Calculated properties

Within PW91, Pb5SSe2Te2 [R3m] is found to have a conduction-band effective mass of 0.13 m_e.
Within PW91, AlGa2InO6 [R3] is found to have a conduction-band effective mass of 0.23 m_e.
An isolated sheet of BiSbTe3 [R3m] (2 monolayers) was studied in PBE+D3(BJ), where its conduction-band effective mass equals 0.09 m_e.
Within r2SCAN+rVV10, an isolated sheet of S2Si [P2_1/c] (2 monolayers) (remark: doubtful) is found to have a conduction-band effective mass of 0.92 m_e.